## AlGa$_7$P$_4$As$_4$ (space group #2)
PET-OMat-S (machine-learned potential) results
formation energy: -0.01 eV per atom

## La$_3$ZnIn$_2$ (space group #164)
DFT (PBEsol) results
formation energy: -0.42 eV per atom

## Rh$_3$Ni$_5$ (space group #65)
rMS-RPBEl results
remark: doubtful: it includes the strain energy of another functional's geometry
formation energy: 0.06 eV per atom

## BaZn$_2$Si$_2$ (space group #139)
DFT (PBEsol) results
formation energy: -0.36 eV per atom

## Fe$_6$Ga$_4$Si$_5$Ge$_3$ (space group #38)
DFT (r2SCAN) results
formation energy: -0.02 eV per atom

## Bi$_6$TeO$_{12}$ (space group #148)
hybrid DFT (HSE06) results
formation energy: -1.11 eV per atom

## In2Se3S2 (space group Cm)
MS-PBEl results
remark: doubtful: it includes the strain energy of another functional's geometry
formation energy: -0.18 eV per atom

## SrMgTiPt2 (space group I-4m2)
DFT (PBEsol) results
formation energy: -0.70 eV per atom

## InAl$_3$P$_2$Sb$_2$ (space group #5)
PBEsol+D3(BJ) results
remark: doubtful: it includes the strain energy of another functional's geometry
formation energy: -0.20 eV per atom

## Nb$_4$Ru$_5$Co (space group #12)
DFT (r2SCAN) results
formation energy: -0.23 eV per atom

## MoCoGe (space group #62)
SCAN+rVV10 results
remark: doubtful: it includes the strain energy of another functional's geometry
formation energy: -0.16 eV per atom

## SrMg4Ag2 (space group P42/mnm)
DFT (PBEsol) results
formation energy: -0.21 eV per atom

## Cu$_2$RuBr$_6$ (space group #148)
DFT-LDA results
remark: doubtful
formation energy: -0.59 eV per atom

## SrZn$_2$Ge$_2$ (space group #129)
PET-OMat-S (machine-learned potential) results
formation energy: -0.38 eV per atom

## MnFePt$_2$Ni$_8$ (space group #12)
r2SCAN+rVV10 results
formation energy: -0.18 eV per atom

## Cd$_3$HgS$_2$Te$_2$ (space group #156)
DFT (r2SCAN) results
formation energy: -0.53 eV per atom